Calculated properties

Calculations on intermetallic La<sub>8</sub>NiRh<sub>5</sub> [I-4] with r²SCAN yield an average Bader volume per La atom of 23.7 Å^3, an average Bader volume per Ni atom of 25.8 Å^3 and an average Bader volume per Rh atom of 29.3 Å^3.
Calculations on intermetallic CaPt<sub>4</sub>In<sub>6</sub> [I-42m] with r²SCAN yield an average Bader volume per Ca atom of 14.9 Å^3, an average Bader volume per Pt atom of 24.9 Å^3 and an average Bader volume per In atom of 21.6 Å^3.
With r²SCAN, we obtain for LaScIr2Ga2 [P-3m1] an average Bader volume per La atom of 22.1 Å^3, an average Bader volume per Sc atom of 10.2 Å^3, an average Bader volume per Ir atom of 26.8 Å^3 and an average Bader volume per Ga atom of 15.8 Å^3.
With r²SCAN+rVV10, we obtain for the barium neptunium selenide Ba<sub>4</sub>NpSe<sub>6</sub> [R-3c] an average Bader volume per Ba atom of 28.4 Å^3, an average Bader volume per Np atom of 19.8 Å^3 and an average Bader volume per Se atom of 38.0 Å^3.
Calculations on intermetallic Sr<sub>2</sub>MnPt<sub>2</sub> [Immm] with r²SCAN yield an average Bader volume per Sr atom of 19.5 Å^3, an average Bader volume per Mn atom of 19.9 Å^3 and an average Bader volume per Pt atom of 30.5 Å^3.
Calculations on C13H14N2O4 [P21] with r²SCAN+rVV10 yield an average Bader volume per C atom of 8.5 Å^3, an average Bader volume per H atom of 5.7 Å^3, an average Bader volume per O atom of 16.2 Å^3 and an average Bader volume per N atom of 12.4 Å^3.
With r²SCAN, we obtain for intermetallic PdCu<sub>14</sub>Al [Amm2] an average Bader volume per Pd atom of 16.9 Å^3, an average Bader volume per Cu atom of 11.8 Å^3 and an average Bader volume per Al atom of 6.8 Å^3.
Calculations on the strontium iron rhodium oxide Sr<sub>2</sub>FeRhO<sub>6</sub> [Fm-3m] with r²SCAN+U yield an average Bader volume per Sr atom of 15.7 Å^3, an average Bader volume per Fe atom of 7.1 Å^3, an average Bader volume per Rh atom of 9.7 Å^3 and an average Bader volume per O atom of 12.1 Å^3.